First-principles data

## gaseous HfCl4(py)⁻, doublet, anion of: tetrachloro(pyridine)hafnium
ωB97X-D3(BJ) results
largest Cl-Hf-N angle: 117 degrees